Compound	Symmetry	System	Functional	Remark	Result
gaseous CoCl2(AsH3)	-	name: (arsine)dichlorocobalt	B2GP-PLYP-D3(BJ)//ωB97X-D3(BJ)	not checked against measurements; a ground state's spin is unsure	adiabatic ionisation energy 9.20 eV
O vacancy near the interfaces of HfO2 over SiO2 on Si(001)	-	depth 1.3 Å in a-SiO2 from interface 4, the lower face of Si(001), with 2 Si nearest neighbours	TASK	one site in one model; one charge is only metastable; the same calculation in HSE06 missed its lab check	trap energy ET − EV for the +2/+1 transition, referenced to the Si valence band -0.14 eV; trap energy ET − EV for the +2/0 transition, referenced to the Si valence band -0.75 eV; trap energy ET − EV for the +1/0 transition, referenced to the Si valence band -1.35 eV
gas-phase dissociative electron attachment e⁻ + AlMe2(OSiMe3) → AlMe(OSiMe3)⁻ + CH3	-	-	r2SCAN-D4//ωB97X-D3(BJ)	not checked against measurements	thermochemical reaction threshold ΔE(0 K) 2.28 eV
gas-phase electron-impact dissociative ionization e + SbBr2(NH2) → SbBr(NH2)⁺ + Br + 2e	-	-	B2GP-PLYP-D3(BJ)//ωB97X-D3(BJ)	not checked against measurements	thermochemical reaction threshold ΔE(0 K) 10.06 eV
HfN	#225	random distribution of Ta on the Hf sublattice, 6% of Hf sites, equivalent to 2.9 per 100 total lattice sites	LDA on PBEsol geometries	-	Fermi-level DOS per atom 0.28 states/(eV atom)
amorphous InGaZnO_x (In/Ga/Zn molar ratio 1/2/1)	-	Zn atom (neighbours O at 1.88, 1.99, 2.05 and 2.10 Å; nearest metal Ga at 2.92 Å; 3.76 Å from the defect) at interstitial H (charge +1; as a hydroxyl; nearest metals Ga at 2.4 Å, Ga at 2.4 Å, Ga at 2.7 Å, Ga at 2.8 Å and Ga at 3.2 Å)	r2SCAN meta-GGA	not checked against measurements; a learned potential made the glass; includes a lasting rearrangement of the glass; without the cell's charged background, about 0.2 eV higher per unit of positive charge; with the core hole its sign may differ	ΔEB(Zn 1s, initial state) with respect to the pristine-film Zn average 0.23 eV; initial-state Zn 1s core-level binding energy shift relative to the same atom in the defect-free structure 0.42 eV
pair of neutral Se and I atoms in vacuum	-	lowest potential curve found, separated-atom asymptote set to zero	scalar-relativistic Hartree-Fock	not checked against measurements	interatomic potential at 1.3 Å 67.93 eV; interatomic potential at 1.4 Å 46.12 eV; interatomic potential at 1.5 Å 30.86 eV; interatomic potential at 1.6 Å 20.22 eV; interatomic potential at 1.8 Å 7.879 eV; interatomic potential at 2 Å 2.318 eV
Si(001)-(2×1) with all other surface sites capped by H	-	reaction SiCl3* + H* → SiCl2* + HCl(g) (elimination from an adsorbed fragment; the group's Cl leaves with the other site's H, and its Si atom bonds to that site) at neighbouring atoms of two dimers in one row (Ge-SiCl3 and Ge-H), 2.36 nm² supercell	r2SCAN+rVV10	-	ZPE correction to the barrier -0.12 eV; change in the reaction energy on including ZPE, with the products fully separated -0.06 eV
gaseous MnBr(CO)2⁺	-	sextet, cation of: bromodicarbonylmanganese	ωB97X-D3(BJ)	-	vibrational zero-point energy 0.408 eV; lowest harmonic vibrational frequency 29 1/cm; largest harmonic wavenumber 2354 1/cm
amorphous Si28B24N54C8H10 cell representing SiBCN with 8 at.% H	-	one CH4 molecule, at the saddle point, passing through a ring of 8 Si, 3 B and 11 N at one cell's bottleneck, centered 1.61 Å from the nearest atom of the glass before gas insertion, closest approach H to H 1.89 Å	r2SCAN+rVV10	the glass is a bond-switching model; for the intact gas, which may also react with the glass	7th highest harmonic frequency of the guest (host atoms fixed) 1370 1/cm; 8th highest harmonic frequency of the guest (host atoms fixed) 1350 1/cm; 9th highest harmonic frequency of the guest (host atoms fixed) 1320 1/cm; 10th highest harmonic frequency of the guest (host atoms fixed) 600 1/cm; 11th highest harmonic frequency of the guest (host atoms fixed) 480 1/cm; 12th highest harmonic frequency of the guest (host atoms fixed) 440 1/cm
a-Ta2O5 slab with 4.7 surface OH per nm²	-	reaction O-H* + Mo(NtBu)2(NMe2)2 → O-Mo(NtBu)(NHtBu)(NMe2)2* (Mo(NtBu)2(NMe2)2 = bis(tert-butylimido)bis(dimethylamido)molybdenum), A = 1.27 nm², P = 10 Pa	transition-state theory on HSE06-D3(BJ)//r2SCAN+rVV10	r2SCAN+rVV10 missed its lab check on sticking probabilities; a lower, reacted state exists; crowded by its periodic images; one patch of a glass that a learned potential made; the product can fall back, so it assumes a further step that takes 1 s; the slab has a lower form; with estimated vibrations	log10(net TOF / s⁻¹) at 150 °C, without competing reactions -0.7; log10(net TOF / s⁻¹) at 250 °C, without competing reactions -0.6; log10(net TOF / s⁻¹) at 350 °C, without competing reactions -2.7; log10(net TOF / s⁻¹) at 450 °C, without competing reactions -4.8
HfRuSi	#46	r²SCAN meta-GGA geometry, axes labelled b, a, c from longest to shortest	LAK	-	ballistic conductance per unit area across the (111) plane 0.262 ×10¹⁵ S/m²
amorphous indium-zinc oxide (1:1 In:Zn)	-	In atom (neighbours O at 2.11, 2.12, 2.14, 2.15 and 2.16 Å; nearest metal Zn at 3.19 Å; 2.42 Å from the defect) at interstitial H (charge +1; as a hydroxyl; nearest metals Zn at 2.2 Å, Zn at 2.3 Å, In at 2.4 Å, Zn at 2.8 Å and In at 2.9 Å)	HSE06 ΔSCF on r2SCAN geometries	not checked against measurements; a learned potential made the glass; without the cell's charged background, about 0.2 eV higher per unit of positive charge	ΔBE(In 3d) relative to the In mean in the defect-free film 0.05 eV
a-HfO2 slab with 6.7 surface OH per nm²	-	reaction O-H* + Hf(OtBu)4 → O-Hf(OtBu)3* + tBuOH (Hf(OtBu)4 = tetrakis(tert-butoxo)hafnium) at a full inhibitor layer of ethanol (bound by EtOH + OH* → C2H5O* + H2O; 5.9 per nm²), A = 1.19 nm², P = 10 Pa	transition-state theory on r2SCAN+rVV10	not checked against measurements; a lower path may exist; crowded by its periodic images; from a constrained structure, not a true saddle; one patch of a glass that a learned potential made; the final products' energy is unknown; with estimated vibrations	log10(net TOF / s⁻¹) at 150 °C, without competing reactions -61.0; log10(net TOF / s⁻¹) at 250 °C, without competing reactions -50.9; log10(net TOF / s⁻¹) at 350 °C, without competing reactions -44.1
amorphous InGaZnO4 of low density (5.53 g/cm³)	-	In atom (neighbours O at 2.02, 2.10, 2.18 and 2.23 Å; H at 1.88 Å; nearest metal In at 3.24 Å; 1.88 Å from the defect) at an O vacancy holding two H (charge 0; as two H on metals; the missing O was bonded to 4 In; nearest metals In at 2.1 Å, In at 2.3 Å, In at 2.3 Å, In at 2.5 Å and Zn at 3.5 Å)	r2SCAN meta-GGA	not checked against measurements; a learned potential made the glass; the structure isn't a minimum in HSE06; with the core hole its sign may differ	ΔEB(In 1s, initial state) with respect to the pristine-film In average 0.32 eV; initial-state In 1s core-level binding energy shift relative to the same atom in the defect-free structure 0.30 eV
H2* → 2 H* on I-precovered Ru(0001) (5.9 I/nm²)	-	supercell area of 1.02 nm²	optB88-vdW//rev-vdW-DF2	the same calculation in rev-vdW-DF2 missed its lab check on clean surfaces' barriers	activation barrier relative to the adsorbed reactant 0.11 eV; transition-state energy relative to the separately adsorbed products 0.29 eV; transition-state energy referenced to the vapor-phase reactant -0.32 eV; change in transition-state energy from the clean surface, with both energies relative to the gas 0.07 eV
bare Si(001)-2×1 surface	-	reaction P (second layer) + Si (top layer) → P (top layer) + Si (second layer) (direct exchange between the top two layers; the two bonded atoms swap places directly, with no adatom or vacancy to help), 2.36 nm² supercell	r2SCAN+rVV10	not checked against measurements; a bare dimer is flat rather than buckled in some state	reaction energy for forming the product at the most favourable site found -0.77 eV
amorphous In-Ga oxide (In:Ga = 3:1)	-	O atom (bonded to 3 In and 1 Ga; 3.51 Å from the defect) at interstitial H (charge -1; as H on metal; nearest metals In at 1.8 Å, In at 2.0 Å, Ga at 2.8 Å, In at 3.0 Å and Ga at 3.7 Å)	r2SCAN meta-GGA	not checked against measurements; a learned potential made the glass; usually not the lowest form at this charge; without the cell's charged background, about 0.2 eV higher per unit of positive charge; with the core hole its sign may differ	ΔEB(O 1s, initial state) with respect to the pristine-film O average -0.02 eV; initial-state O 1s core-level binding energy shift relative to the same atom in the defect-free structure -0.06 eV
Cu	#225	isolated [100] nanowire with a diameter of 0.92 nm, made, 21 atoms in one repeat length	r2SCAN meta-GGA	-	mean bond-length relaxation (d_relaxed − d_ideal)/d_ideal from the ideal cut -1.4 %; max. NW cross-sectional width (nucleus to nucleus) 7.8 Å
formation of the HfH⁺/Cl⁻ ion pair in electron collisions with free HfHCl molecules	-	-	PBE0-D3(BJ)//ωB97X-D3(BJ)	not checked against measurements	thermochemical reaction threshold ΔE(0 K) 8.48 eV
the gas-phase dissociation BFCl2⁺ → BCl2⁺ + F	-	-	ωB97M-V//ωB97X-D3(BJ)	not checked against measurements	D(0 K) 2.65 eV
monoclinic ZrO2	#14	H_i-Al_Zr, defect charge 0, C1 point symmetry	r2SCAN meta-GGA	-	H-O bond distance at the defect in the 72-site cell with one k-point 0.971 Å; d(H···O) to the closest acceptor faced by the defect H (72-site supercell, 1 k-point) 2.128 Å; average Al–O bond length (3 bonds of the defect Al, 72-site supercell, single k-point) 1.908 Å; net spin magnetic moment 0 μ_B
C6H13NO4 dissolved in water	-	singlet, protonated at alcohol O ×2 and amine N; ligand, in any protonation state: bicinate	ωB97M-V/SMD//B3LYP-D4 with 12 explicit outer waters	-	average total IAO charge on the outer-sphere water molecules -0.22 e
methylated silica glass (SiCOH) with equal numbers of methyl groups and Si atoms (simulation cell Si22C22O33H66)	-	one H2 molecule, most favorable site in one cell, center to nearest glass atom 2.46 Å before insertion, shortest contact after insertion 2.63 Å for H–H, no thermal motion	r2SCAN+rVV10	the glass is a bond-switching model	harmonic vibrational frequency of the guest's highest mode with the glass atoms frozen 4350 1/cm; 2nd highest harmonic frequency of the guest (host atoms fixed) 310 1/cm; 3rd highest guest harmonic frequency in the frozen-host approximation 260 1/cm; 4th highest harmonic frequency of the guest (host atoms fixed) 240 1/cm; 5th highest harmonic frequency of the guest (host atoms fixed) 170 1/cm
Co	#194	isolated 0.79 nm thick (0001) slab, 4 monolayers	GGA-PBEsol	a lower magnetic state may have been missed	Fermi-level DOS per atom 0.897 states/(eV atom)
LuSi	#63	V_LuV_Si	r2SCAN meta-GGA	not checked against measurements	migration volume ΔVm along [001] -2.7 Å^3; ν* (Vineyard), ∥ c 88 THz; absolute value of the imaginary vibrational frequency at the transition state for the jump along the c axis 4.7 THz
gas-phase dissociative ionization e⁻ + In(vinyl) → In + C2H3⁺ + 2 e⁻	-	-	CCSD(T)//ωB97X-D3(BJ)	not checked against measurements	thermochemical reaction threshold ΔE(0 K) 11.21 eV
Heusler ScCu2In	#225	J ⟂ [1-10] within the (110) surface plane, single crystal, Fuchs-Sondheimer-type diffuse surfaces with p = 0	r2SCAN + a Boltzmann size-effect model	not checked against measurements; its bulk resistivity comes from a calculation that missed its lab check	line resistivity at 295 K (5 nm CD, aspect ratio 1) 30.9 μΩ·cm; line resistivity at 295 K (10 nm CD, aspect ratio 1) 22.8 μΩ·cm; line resistivity at 295 K (20 nm CD, aspect ratio 1) 18.4 μΩ·cm
α-Si3N4	-	Ir_Si defect, 6c site, 4-fold coordinated by nitrogen, average site–N distance 1.74 Å	r2SCAN with HSE06 band edges	-	ZPL for capture of a valence-band hole (initial charge state -1) 3.39 eV; relaxation energy E_rel (hole capture, initial charge -1) 0.83 eV; average phonon energy for hole capture in charge state -1 81 meV; lower-bound Huang-Rhys factor for capture of a hole by the defect with charge -1 10.2; classical barrier for nonradiative hole capture in charge state -1 1.97 eV; emission linewidth at room temperature for hole capture by the -1 charge state 0.64 eV
free-standing (01-11) film of 6 cation layers cut from hexagonal (P-3m1) La2O3	-	indexed on a 3.9 × 3.9 × 6.1 Å cell, 2×1 cell, with 3 × (O replaced by NH) on each face per 55 Å² cell	r2SCAN+rVV10	the same calculation in HSE06 missed its lab check; sensitive to the arrangement of H; the k-mesh can miss a band edge	E_vac − E_VBM(bulk) averaged over both surfaces 5.19 eV
gas-phase dissociative ionization e⁻ + HiPr-amd → CH3CHNHC(CH3)NCH(CH3)2 + CH3⁺ + 2 e⁻	-	parent molecule: N,N'-diisopropylacetamidine	PBE0-D3(BJ)//ωB97X-D3(BJ)	-	thermochemical reaction threshold ΔE(0 K) 13.31 eV
amorphous In-Ga-Zn oxide (In:Ga:Zn = 1:3:2)	-	O atom (bonded to 2 Ga and 1 Zn; 2.69 Å from the defect) at an O vacancy (charge 0; the missing O was bonded to 1 In, 1 Ga and 1 Zn; nearest metals Zn at 1.7 Å, In at 2.0 Å, Ga at 2.6 Å, Zn at 3.2 Å and Ga at 3.6 Å)	LAK on r2SCAN geometries	such values missed their lab check; a learned potential made the glass; the sign means little, as η is near 1	¹⁷O NMR quadrupolar coupling parameter C_Q -5.73 MHz